## Bi$_4$Sb$_2$S$_3$ (P$\bar{3}$m1)
rVV10 results
volume: 29.7 Å³/atom

## CuAuSn (I4mm)
HISS results
volume: 17.9 Å³/atom

## Ti$_4$AlC$_2$Se (P$\bar{6}$m2)
r2SCAN results
energy of formation: -1.02 eV/atom

## YSc$_2$AlN$_4$ (Pmmm)
TASK results
hole mass (harmonic mean over directions): 0.415 m_e

## Hf$_3$TaN (Pm$\bar{3}$m)
MACE-MPA-0 (machine-learned potential) results
remark: without LO-TO splitting
top optical phonon: 482 cm-1

## C$_4$N$_6$ (Cmce)
rVV10 results
remark: without LO-TO splitting
top optical phonon: 2260 cm-1

## ScHf3Zr2 (P-62m)
HSE06 results
density of states within about 0.2 eV of the Fermi level: 0.480 states/eV per atom

## Fe$_2$Co$_3$Si (P$\bar{3}$m1)
r2SCAN results
energy of formation: -0.35 eV/atom

## VMo$_5$Ge$_2$ (P$\bar{4}$m2)
r2SCAN results
volume: 14.7 Å³/atom

## Au2GeSe3 (Cc)
LDA results
energy of formation: -0.06 eV/atom

## ordered Na$_{0.5}$Li$_{1.5}$BeTeS (Cm)
HISS results
highest zone-centre vibration of the computed cell: 608.5 cm⁻¹

## YZrCu$_2$Ge$_2$ (P$\bar{6}$m2)
HSE06 results
lowest optical phonon at the zone centre (negative if imaginary): 103.5 cm⁻¹

## Rb$_2$AuI (R$\bar{3}$m)
r2SCAN results
mean electron mass: 0.52 m_e

## Bi$_2$S$_2$Se (R$\bar{3}$m), uniaxial [1$\bar{1}$00] strain of +1.6%
LDA results
theoretical smallest direct gap: 0.592 eV

## Ta$_2$NbRu (P4/mmm)
SCAN results
volume: 16.4 Å³/atom

## Sn$_2$Ge$_3$C (P3m1), +2.4% biaxial (10$\bar{1}$0) strain at constant perpendicular cell length
r2SCAN results
theoretical band gap: 0.00 eV

## MgPb2S3 (Immm)
AM05 results
remark: doubtful
hole mass (harmonic mean over directions): 0.272 m_e

## Al7NP6 (I-4m2)
LDA results
volume: 18.2 Å³/atom

## Si₂Sb₂Te₃Se₃ (P1, No. 1)
r2SCAN results
hole mass (harmonic mean over directions): 0.719 m_e

## rhombohedral potassium niobate (R3m)
PBEsol results
static permittivity: 45.7
measured: KNbO3 (Amm2): static permittivity = 700 (293 K, approximate value)

## ScCo4Au (F-43m)
SevenNet-0 (machine-learned potential) results
energy of formation: -0.20 eV/atom

## ordered KSe$_{0.75}$S$_{0.25}$ (P3m1)
r2SCAN results
density: 2.670 g/cm³
mean distance to the nearest neighbour: 2.835 Å
lattice constant a: 5.211 Å
lattice constant c: 11.25 Å
mean distance from S to its nearest neighbour: 2.291 Å
mean distance from Se to its nearest neighbour: 2.383 Å

## TaCo$_2$B$_2$ (I4/mmm), (110) biaxial strain, ε = -0.75%
HSE06 results
density of states within about 0.2 eV of the Fermi level: 0.322 states/eV per atom
energy relative to the unstrained cell: 2.462 meV/atom
mean in-plane stress, positive in tension: -5.728 GPa

## PbGeTe4 (I422)
HSE06 results
theoretical band gap: 0.00 eV